DFT results

Crystal & Space group & System & measured & Method & Remark & Result \\
\hline
ordered Cd₀.₈Zn₀.₂O & No. 160 & at 2 GPa & - & DFT (r2SCAN) & - & mean atomic volume 15.3 Å³ per atom \\
ordered In₀.₂₅Ga₀.₅Al₀.₂₅As & No. 6 & +0.75% [100] uniaxial strain & - & DFT (r2SCAN) & - & mean atomic volume 24.2 Å³ per atom \\
Ti₃Si₅Ge & No. 5 & -2.25% [100] uniaxial strain & - & DFT (PBEsol) & - & electronic density of states near the Fermi level (within about 0.2 eV) 0.417 states/eV per atom; strain energy 7.256 meV/atom; axial stress under uniaxial loading (tensile positive) -7.480 GPa \\
Sc2O3 & R-3c & - & Sc2O3 (Ia-3): electronic permittivity 4 (square of refractive index), refractive index 1.994 (at 589 nm) & DFT (PBEsol) & - & lowest q = 0 optical phonon frequency ν_opt (minus sign if imaginary) 205.4 cm⁻¹; orientationally averaged electronic relative permittivity ε_r,∞ 4.827; n_avg (long-wavelength limit, mean over directions) 2.197; birefringence Δn (n_e − n_o) -0.083 \\
CdSn₃S₃Te & No. 160 & - & - & HSEsol & - & calculated lowest direct bandgap 1.853 eV \\
Co3CuAl4 & Pmmm & on the lattice of Rh3CuAl4 & - & DFT (r2SCAN) & - & mean distance to the closest neighbouring atom 2.523 Å; mean distance between the cobalt site and the 8 closest atoms 2.563 Å \\
Ti₂PtCuAl₂ & No. 187 & - & - & r²SCAN+SOC & - & mean atomic volume 14.9 Å³ per atom \\
cesium tetrafluoromanganate(II) & No. 139 & - & - & hybrid DFT (HSE06) & not the ground state & elastic constant C33 45.76 GPa; elastic constant C44 9.95 GPa; largest on-site spin moment 4.447 μ_B; ν_VRH 0.302; polycrystalline longitudinal sound velocity 3.317 km/s; polycrystalline transverse sound velocity 1.765 km/s \\
Fe₅CoNi & No. 160 & (101̄0)-plane biaxial strain: +1.5% & - & DFT (PBEsol) & doubtful: the cells may be in different spin or electronic states, so their differences needn't come from the stated change & electronic density of states near the Fermi level (within about 0.2 eV) 1.448 states/eV per atom; spin polarization around the Fermi energy -1.51 %; largest on-site spin moment 1.696 μ_B; strain energy 10.72 meV/atom; average in-plane normal stress (+ tensile, − compressive) 5.884 GPa \\
Cs2KTbCl6 & Fm-3m & - & - & TASK & - & net spin moment 0.60 μ_B/atom \\
RhZn₂Ga & No. 11 & (001)-plane biaxial strain: +1% & - & DFT (r2SCAN) & - & electronic density of states near the Fermi level (within about 0.2 eV) 0.359 states/eV per atom; strain energy 1.944 meV/atom; average in-plane normal stress (+ tensile, − compressive) 2.307 GPa \\
NbW₄CrN₆ & No. 187 & spin-paired calculation & - & DFT (r2SCAN) & - & mean atomic volume 10.0 Å³ per atom \\
Ga₄B₃P₇ & No. 44 & - & - & DFT (r2SCAN) & - & hole effective mass (harmonic mean over directions) 0.253 m0 \\
Sc₂Pt₈P & No. 123 & at 4.5 GPa & - & N12 & - & mean atomic volume 15.1 Å³ per atom \\
Rb₃Nb₂S₁₁ & No. 15 & - & - & DFT (PBEsol) & without LO-TO splitting & highest Γ-point phonon frequency 519 cm⁻¹ \\
ordered In₀.₈Al₀.₂P₀.₄Sb₀.₆ & No. 44 & - & - & LAK & doubtful: it includes the strain energy of another functional's geometry & E_f -0.31 eV/atom \\
orthorhombic Cu2GeSe3 & Imm2 & - & - & DFT (PBEsol) & - & electronic density of states near the Fermi level (within about 0.2 eV) 0.153 states/eV per atom \\
LaNiO₆Br & No. 149 & FM configuration & - & DFT-LDA & doubtful: this method may have relaxed the cell to another structure than the given one & net spin moment 0.00 μ_B/atom \\
Sr2Y2O5 & P4/mmm & - & - & DFT (PBEsol) & - & E_f -3.06 eV/atom \\
CuGeSe₂ & No. 166 & - & - & DFT (PBEsol) & - & mean atomic volume 18.4 Å³ per atom \\
ZrNi6Zn & P-6m2 & on the lattice of TiNi6Zn & - & DFT (PBEsol) & - & mean distance to the closest neighbouring atom 2.444 Å; mean distance between the zirconium site and the 12 closest atoms 2.529 Å \\
Sr₆SnSiNF & No. 216 & - & - & DFT (r2SCAN) & - & crystallographic density D_x 4.261 g/cm³; mean distance to the closest neighbouring atom 2.748 Å; lattice parameter along the a axis 10.32 Å; mean distance between the strontium site and the 2 closest atoms 2.581 Å \\
ordered Si₀.₇₅Ge₀.₂₅S₂ & No. 121 & - & - & rev-vdW-DF2 & - & mean atomic volume 21.1 Å³ per atom \\
MgLaNi₂Ga₂ & No. 164 & - & - & SevenNet-l3i5 (machine-learned potential) & - & K_0 85 GPa \\